With mBEEF, we obtain for the (110) surface of MgNi2Al [Fm-3m] (10.3 Å film) a work function φ of 4.4 eV.